| Compound | Symmetry | Theory | V/N [Å^3/atom] |
|---|---|---|---|
| InAl2As3 | P3m1 | r2SCAN-L | 24.7 |
| SnS2 | Fd-3m | PET-OMAD-S+D3(BJ) (machine-learned potential) | 21.7 |